Calculated properties

The (110) face of MnFe2PdNi2 [P4mm] (5.5 Å film) was studied in MACE-MPA-0 (machine-learned potential), where its surface energy equals 1.84 J/m2. The (110) face of ZrRuRhGa [F-43m] (11.0 Å film) was studied in r2SCAN, where its surface energy equals 2.14 J/m2. Within PET-OMat-S (machine-learned potential), the (110) face of Ti4Ag3 [I4/mmm] (8.1 Å film) is found to have a surface energy of 1.57 J/m2. The (0001) face of La2Pt6Zn [P-3m1] (18.2 Å film) was studied in HSE06 (remark: doubtful: it includes the strain energy of another functional's geometry), where its surface energy equals 0.77 J/m2. The (101) face of Ca2ScPd3 [P4/mmm] (9.6 Å film) was studied in optB86b-vdW (remark: doubtful: it includes the strain energy of another functional's geometry), where its surface energy equals 1.39 J/m2. The (100) face of Ta4Ga2N [Pbam] (10.8 Å film) was studied in PBEsol, where its surface energy equals 2.85 J/m2. The (100) face of YbAu2Si2 [I4/mmm] (10.6 Å film) was studied in SG4 (remark: doubtful: it includes the strain energy of another functional's geometry), where its surface energy equals 1.20 J/m2. The (110) surface of rutile MgF2 [P42/mnm] (16.4 Å film) was studied in HISS (remark: doubtful: it includes the strain energy of another functional's geometry), where its surface energy equals 0.69 J/m2.